DFT results

Within HSE06, an O vacancy in amorphous SnO2 (mean over 3 sites with 2 Sn around the O site) (remark: a learned potential made the glass; not checked against measurements; the RPA puts such levels lower in energy; some of its traps are shallow in r2SCAN, and may ionise in a larger cell; at some sites another trap is over 1 eV lower) is found to have a (2+/0) thermodynamic transition level below the conduction band edge of -0.17 eV and a (+2/0) charge transition level below the conduction band minimum, after any downhill hop in each charge state of -0.26 eV.

a-In-Ga-Mg-O (In:Ga:Mg = 1:1:1) containing an H_i defect (mean over sites) was studied in DD-PBE0 (remark: a learned potential made the glass; not checked against measurements), where its charge transition level ε(+1/-1) below the CBM with the -1 state restricted to the hydride equals -0.04 eV.

the V_O-2H complex in a-InGaO with In:Ga = 1:5 (mean over sites) was studied in HSE06 (remark: a learned potential made the glass; not checked against measurements; the RPA puts such levels lower in energy), where its (2+/0) thermodynamic transition level below the conduction band edge equals -0.07 eV and its (+2/0) charge transition level below the conduction band minimum, after any downhill hop in each charge state equals -0.05 eV.

interstitial O in amorphous InGaZnO4 (cooling rate of 270 × 10¹² K/s) (at a site where it rests at charge 0 as a peroxide ion, with O bonded to In at 2.15 Å, In at 2.21 Å, Zn at 2.36 Å, and O bonded to Zn at 1.99 Å, Zn at 2.12 Å) was studied in HSE06 (remark: a learned potential made the glass; not checked against measurements, and a related check on crystals missed; a single hole may be bound too weakly; one site in one model; a lower form of another sort isn't counted), where its (0/-) thermodynamic transition level below the conduction band edge equals 0.37 eV, its (-/2-) thermodynamic transition level below the conduction band edge equals 1.42 eV, its (0/-) thermodynamic transition level above the valence band edge equals 2.15 eV and its (-/2-) thermodynamic transition level above the valence band edge equals 1.11 eV.

A Mg-for-Mo substitution in 2H-MoS2 in P63/mmc, #194 was studied in DD-RSH-CAM (remark: the carriers may be the host's own), where its (-/2-) thermodynamic transition level below the conduction band edge equals 0.51 eV.

Within HSE06, one N atom replacing one O atom in amorphous Ga-Zn oxide (Ga:Zn atomic ratio 1:2) (mean over 3 sites with 2 Ga + 1 Zn around the replaced O) (remark: a learned potential made the glass; not checked against measurements, and a related check on crystals missed; a single hole may be bound too weakly) is found to have a (+/0) thermodynamic transition level below the conduction band edge of 1.43 eV, a (0/-) thermodynamic transition level below the conduction band edge of 1.33 eV, a (+/0) thermodynamic transition level above the valence band edge of 1.35 eV and a (0/-) thermodynamic transition level above the valence band edge of 1.44 eV.

Within HSE06 (relaxed in HSE06), oxygen vacancy in amorphous In–Ga–Zn–O (In:Ga:Zn = 4:1:1) (174-atom sample no. 3) (remark: a learned potential made the glass; not checked against measurements; the RPA puts such levels lower in energy) is found to have a (+2/0) charge transition level below the conduction band minimum, between the most stable site of each charge state of -0.32 eV.

Within DD-PBE0, a-In-Ga-Zn-O (In:Ga:Zn = 1:1:2) containing an O_i defect (at a site where it rests at charge 0 as a peroxide ion, with O bonded to Ga at 1.89 Å, Ga at 1.97 Å, and O bonded to Zn at 2.10 Å, In at 2.14 Å) (remark: a learned potential made the glass; not checked against measurements, and a related check on crystals missed; one site in one model; includes a lasting rearrangement of the glass) is found to have a (0/2-) thermodynamic transition level below the conduction band edge of 1.67 eV.

oxygen interstitial in a-In2O3 (at a site where it rests at charge 0 as a peroxide ion, with O bonded to In at 2.15 Å, In at 2.40 Å, and O bonded to In at 2.20 Å, In at 2.23 Å, In at 2.26 Å) was studied in DD-PBE0 (remark: a learned potential made the glass; not checked against measurements, and a related check on crystals missed; one site in one model), where its (0/2-) thermodynamic transition level below the conduction band edge equals 0.79 eV.

Within DD-PBE0, an interstitially incorporated O2 molecule in amorphous indium-zinc oxide (In:Zn molar ratio of 1:3) (at a site beside a void where it rests at charge 0 as a triplet O2 molecule, with O bonded to Zn at 2.45 Å, In at 2.46 Å, and O bonded to Zn at 2.34 Å) (remark: a learned potential made the glass; not checked against measurements, and a related check on crystals missed; one site in one model) is found to have a (-/2-) thermodynamic transition level below the conduction band edge of 0.60 eV.

a-In-Ga-Zn-O (In:Ga:Zn = 2:1:2) containing an O_i defect (at a site where it rests at charge 0 as a peroxide ion, with O bonded to Ga at 1.97 Å, In at 2.24 Å, and O bonded to Zn at 1.98 Å, Zn at 2.00 Å, Zn at 2.43 Å) was studied in DD-PBE0 (remark: a learned potential made the glass; not checked against measurements, and a related check on crystals missed; a single hole may be bound too weakly; one site in one model; includes a lasting rearrangement of the glass), where its (0/-) thermodynamic transition level below the conduction band edge equals 0.75 eV and its (0/-) thermodynamic transition level above the valence band edge equals 2.32 eV.

an O vacancy holding one H in amorphous In-Hf oxide (In:Hf = 5:1) (mean over sites) was studied in DD-PBE0 (remark: a learned potential made the glass; not checked against measurements; leaves out sites that trap nothing, so probably too deep for the whole film; some of its traps are shallow in r2SCAN, and may ionise in a larger cell), where its (+/-) thermodynamic transition level below the conduction band edge equals -0.35 eV and its (+1/-1) charge transition level below the conduction band minimum, after any downhill hop in each charge state equals -0.45 eV.

Hf_N in free-standing monolayer h-BN was studied in r2SCAN+rVV10 (remark: the same atoms are lower as another defect; the conduction band edge is a weakly bound state; such values missed their lab check), where its (+/0) thermodynamic transition level below the conduction band edge equals 4.32 eV and its (0/-) thermodynamic transition level below the conduction band edge equals 1.74 eV.

Within HISS, a-In-Ga-Zn-O (In:Ga:Zn = 5:1:6) containing an O_i defect (at a site where it rests at charge 0 as a peroxide ion, with O bonded to Zn at 1.97 Å, Zn at 1.99 Å, and O bonded to In at 2.15 Å, In at 2.24 Å) (remark: a learned potential made the glass; not checked against measurements, and a related check on crystals missed; one site in one model; includes a lasting rearrangement of the glass) is found to have a (0/2-) thermodynamic transition level below the conduction band edge of 1.02 eV and a (0/2-) thermodynamic transition level above the valence band edge of 2.08 eV.

Within r²SCAN, F on O's site in amorphous Ga-Zn oxide (Ga:Zn = 1:5) (at an O site originally bonded to Ga at 1.80 Å, Ga at 1.82 Å, Zn at 1.96 Å) (remark: a learned potential made the glass; not checked against measurements; one site in one model; one of its charges may have a lower form; the ion has left its site, so it's more like an interstitial near a neutral vacancy; includes a lasting rearrangement of the glass) is found to have a (+/-) thermodynamic transition level below the conduction band edge of -0.88 eV.

Within HSE06, H_i defect in amorphous In-Ti oxide, cation ratio In:Ti = 5:1 (mean over sites) (remark: a learned potential made the glass; not checked against measurements; the RPA puts such levels lower in energy; single trapped electrons weren't searched, and may be lower in hybrids; some of its traps are shallow in r2SCAN, and may ionise in a larger cell) is found to have a (+/-) thermodynamic transition level below the conduction band edge of -0.59 eV and a (+1/-1) charge transition level below the conduction band minimum, after any downhill hop in each charge state of -0.60 eV.

H_i defect in amorphous In-Al oxide, cation ratio In:Al = 2:1 (mean over sites) was studied in HISS (remark: a learned potential made the glass; not checked against measurements; some of its traps are shallow in r2SCAN, and may ionise in a larger cell), where its (+/-) thermodynamic transition level below the conduction band edge equals -0.24 eV and its (+1/-1) charge transition level below the conduction band minimum, after any downhill hop in each charge state equals -0.24 eV.

an O vacancy in amorphous In-Sn oxide (In:Sn = 5:1) (mean over 5 sites with 4 In around the O site) was studied in HSE06 (remark: a learned potential made the glass; not checked against measurements; the RPA puts such levels lower in energy; some of its traps are shallow in r2SCAN, and may ionise in a larger cell; leaves out sites that trap nothing; at some sites another trap is over 1 eV lower), where its (2+/0) thermodynamic transition level below the conduction band edge equals -0.74 eV, its (+2/0) charge transition level below the conduction band minimum, after any downhill hop in each charge state equals -1.20 eV and its ε(+2/0) referenced downward from E_CBM, both charge states constrained to one site equals -0.74 eV.

Within HSE06 (relaxed in HSE06), a-In-Mg-Zn-O (In:Mg:Zn = 3:1:2) containing an H_i defect (mean over sites) (remark: a learned potential made the glass; not checked against measurements; the RPA puts such levels lower in energy; some of its traps are shallow in r2SCAN, and may ionise in a larger cell) is found to have a (+/-) thermodynamic transition level below the conduction band edge of -0.69 eV and a (+1/-1) charge transition level below the conduction band minimum, after any downhill hop in each charge state of -0.71 eV.

Within HSE06, a-In-Ga-Zn-O (In:Ga:Zn = 5:1:3) containing an O_i defect (at a site where it rests at charge 0 as a peroxide ion, with O bonded to Zn at 1.97 Å, In at 2.35 Å, and O bonded to In at 2.11 Å, In at 2.16 Å) (remark: a learned potential made the glass; not checked against measurements, and a related check on crystals missed; a single hole may be bound too weakly; one site in one model) is found to have a (-/2-) thermodynamic transition level below the conduction band edge of 1.01 eV and a (-/2-) thermodynamic transition level above the valence band edge of 1.03 eV.

Within HISS, a-In-Hf-Zn-O (In:Hf:Zn = 3:1:2) containing an H_i defect (145-atom sample no. 1) (remark: a learned potential made the glass; not checked against measurements) is found to have a depth of the (+1/-1) level below the conduction band edge with each charge state at its most stable site and only the hydride counted at -1 of -0.02 eV and a (+1/-1) charge transition level below the conduction band minimum, between the most stable site of each charge state of 0.34 eV.

H_i defect in amorphous In-Ta oxide, cation ratio In:Ta = 5:1 (mean over sites) was studied in HSE06 (remark: a learned potential made the glass; not checked against measurements; the RPA puts such levels lower in energy; single trapped electrons weren't searched, and may be lower in hybrids), where its charge transition level ε(+1/-1) below the CBM with the -1 state restricted to the hydride equals -0.84 eV.

Within HSE06, a H-for-O substitution in Pb2ZrTiO6 in R3m, #160 (on the 9b site with 1 Ti + 1 Zr neighbours at a mean 2.05 Å) (remark: a charge may not be stable; the carriers may be the host's own; the host's gap is unsure; this method missed its lab check) is found to have a (0/-) thermodynamic transition level below the conduction band edge of 0.10 eV.

Within DD-PBE0, Cl on O's site in amorphous In-Ga-Zn oxide (In:Ga:Zn = 2:1:1) (at an O site originally bonded to Ga at 1.83 Å, Ga at 1.84 Å, Zn at 2.03 Å) (remark: a learned potential made the glass; not checked against measurements; one site in one model; one of its charges may have a lower form) is found to have a (+/-) thermodynamic transition level below the conduction band edge of -0.55 eV.